Simulation summary

r2SCAN shifted to the HSE06 gap predicts that orthorhombic InTa2F11 (space group Ibam, orthorhombic) has an onset of direct absorption at 1 per μm of 4.12 eV, a calculated onset above band gap of 0.09 eV, an onset of direct absorption at 10 per μm of 4.32 eV, a direct absorption at 589 nm of 0.00 per μm and an efficiency of an ideal solar cell 0.5 μm thick by direct absorption of 0.0 %.

r2SCAN shifted to the HSE06 gap predicts that K2CeCdO4 (space group P2/m) has an onset of direct absorption at 1 per μm of 3.97 eV, a calculated onset above band gap of 0.16 eV, an onset of direct absorption at 10 per μm of 4.33 eV, a direct absorption at 589 nm of 0.00 per μm and an efficiency of an ideal solar cell 0.5 μm thick by direct absorption of 0.0 %.

r2SCAN shifted to the HSE06 gap predicts that orthorhombic CaCuAsO4 (space group Imma, orthorhombic) has an onset of direct absorption at 1 per μm of 3.66 eV, a calculated onset above band gap of 0.67 eV, an onset of direct absorption at 10 per μm of 4.01 eV, a direct absorption at 589 nm of 0.00 per μm and an efficiency of an ideal solar cell 0.5 μm thick by direct absorption of 1.0 %.

r2SCAN+rVV10 shifted to the HSE06 gap gives trigonal KScGeCl6 (space group P-31c, trigonal) an onset of direct absorption at 1 per μm of 4.39 eV, a calculated onset above band gap of 0.00 eV, an onset of direct absorption at 10 per μm of 4.39 eV, a direct absorption at 589 nm of 0.00 per μm and an efficiency of an ideal solar cell 0.5 μm thick by direct absorption of 0.0 %.

r2SCAN+U shifted to the HSE06 gap gives monoclinic Mg3FeSi2O8 (space group P21/c, monoclinic) an onset of direct absorption at 1 per μm of 6.07 eV, a calculated onset above band gap of 2.10 eV, an onset of direct absorption at 10 per μm of 6.73 eV, a direct absorption at 589 nm of 0.00 per μm and an efficiency of an ideal solar cell 0.5 μm thick by direct absorption of 0.0 %.

r2SCAN shifted to the HSE06 gap gives monoclinic CoHC5O4 (space group C2/m, monoclinic) an onset of direct absorption at 1 per μm of 2.97 eV, a calculated onset above band gap of 0.05 eV, an onset of direct absorption at 10 per μm of 3.51 eV, a direct absorption at 589 nm of 0.00 per μm and an efficiency of an ideal solar cell 0.5 μm thick by direct absorption of 4.8 %.

r2SCAN+rVV10 shifted to the HSE06 gap gives triclinic C13H13N3O2S (space group P-1, triclinic) an onset of direct absorption at 1 per μm of 3.65 eV, a calculated onset above band gap of 0.06 eV, an onset of direct absorption at 10 per μm of 3.78 eV, a direct absorption at 589 nm of 0.00 per μm and an efficiency of an ideal solar cell 0.5 μm thick by direct absorption of 0.7 %.

r2SCAN+rVV10 shifted to the HSE06 gap gives CsHgAsS3 (space group P21/c) an onset of direct absorption at 1 per μm of 2.92 eV, a calculated onset above band gap of 0.06 eV, an onset of direct absorption at 10 per μm of 3.34 eV, a direct absorption at 589 nm of 0.00 per μm and an efficiency of an ideal solar cell 0.5 μm thick by direct absorption of 5.5 %.

r2SCAN+rVV10 shifted to the HSE06 gap gives rhombohedral YInGa2Br6 (space group R3, rhombohedral) an onset of direct absorption at 1 per μm of 3.66 eV, a calculated onset above band gap of 0.06 eV, an onset of direct absorption at 10 per μm of 3.85 eV, a direct absorption at 589 nm of 0.00 per μm and an efficiency of an ideal solar cell 0.5 μm thick by direct absorption of 0.7 %.

r2SCAN shifted to the HSE06 gap gives AgZnAsS3 (space group Cc) an onset of direct absorption at 1 per μm of 3.19 eV, a calculated onset above band gap of 0.30 eV, an onset of direct absorption at 10 per μm of 3.27 eV, a direct absorption at 589 nm of 0.00 per μm and an efficiency of an ideal solar cell 0.5 μm thick by direct absorption of 2.6 %.

r2SCAN shifted to the HSE06 gap gives monoclinic CaAsO2I (space group P21/m, monoclinic) an onset of direct absorption at 1 per μm of 4.35 eV, a calculated onset above band gap of 0.46 eV, an onset of direct absorption at 10 per μm of 4.56 eV, a direct absorption at 589 nm of 0.00 per μm and an efficiency of an ideal solar cell 0.5 μm thick by direct absorption of 0.0 %.

r2SCAN+rVV10 shifted to the HSE06 gap predicts that C9H14Br2N4 (space group P21/m) has an onset of direct absorption at 1 per μm of 4.52 eV, a calculated onset above band gap of 0.20 eV, an onset of direct absorption at 10 per μm of 4.73 eV, a direct absorption at 589 nm of 0.00 per μm and an efficiency of an ideal solar cell 0.5 μm thick by direct absorption of 0.0 %.